Simulation summary

Crystal  Space group  Case  Functional  Remark  E_form [eV]
orthorhombic intermetallic WMo15  #65  neutral v_Mo defect (site 1 of 7), supercell size: 32 atoms, chemical potential limit: W-rich  r2SCAN+SOC  doubtful: it includes the strain energy of another functional's geometry  3.2
monoclinic intermetallic Co3Ag2Cu3  #8  neutral v_Co defect (next to 5 Ag, 2 Co and 5 Cu), 24 atoms per supercell, pure elements as reference  HSE06  doubtful: it includes the strain energy of another functional's geometry  0.3
monoclinic intermetallic Nb2Ru7Al5  #10  neutral Nb_Al defect (next to 6 Al and 8 Ru), 28 atoms per supercell, pure elements as reference  SCAN  doubtful: it includes the strain energy of another functional's geometry  0.3
trigonal intermetallic La3Rh2AgIn3  #157  neutral Rh_La defect, 27 atoms per supercell, pure elements as reference  r2SCAN  -  2.4
Zr5AlSn2  C2/c  neutral Zr-on-Al antisite, 32-atom cell, from the pure elements  HSE06  doubtful: it includes the strain energy of another functional's geometry  2.9
Laves phase RbBi2  -  neutral Ar_i defect, supercell size: 24 atoms, chemical potential limit: Bi-rich  r2SCAN  doubtful: it includes the strain energy of another functional's geometry  2.8
Ga3Al3P5As  P2  neutral P vacancy (site 2 of 3), 24-atom cell, from the pure elements  r2SCAN+rVV10  doubtful: it includes the strain energy of another functional's geometry  4.2
orthorhombic intermetallic TaVAl  #74  neutral vanadium on the Ta site, 36 atoms per supercell, pure elements as reference  r2SCAN  -  0.8
tetragonal strontium scandium antimonide SrScSb  #129  neutral v_Sr defect, 24 atoms per supercell, pure elements as reference  MS-B86bl  doubtful: it includes the strain energy of another functional's geometry  1.5
V2Mo  Fd-3m  neutral V-on-Mo antisite, 24-atom cell, Mo-rich  PBEsol  -  0.0
orthorhombic uranium vanadium carbide UVC2  #62  neutral Va_U defect, 32 atoms per supercell, pure elements as reference  PBEsol+SOC  doubtful: it includes the strain energy of another functional's geometry  6.2
Zr8C3N4  C2/m  neutral Zr vacancy (next to 3 C and 3 N), 30-atom cell, from the pure elements  PBEsol  -  6.9
Hf2ZrS2Se4  -  neutral S_Se defect (next to 2 Hf and 1 Zr) in a sheet, 27 atoms per supercell, pure elements as reference  PBEsol  -  -0.4
trigonal barium iridium platinum oxide BaIrPtO6  #149  neutral v_O defect, 27 atoms per supercell, pure elements as reference  OFR2  doubtful: it includes the strain energy of another functional's geometry  2.4
TaMo4  I4/mmm  neutral Mo-on-Ta antisite, 25-atom cell, Ta-rich  r2SCAN  -  0.8
monoclinic Sn2Ge6Se7Te  #6  neutral v_Ge defect (site 5 of 6), 32 atoms per supercell, pure elements as reference  rVV10  doubtful: the cells may differ in a second way, such as a distortion that only some of them made, so their differences needn't come from the stated change  1.2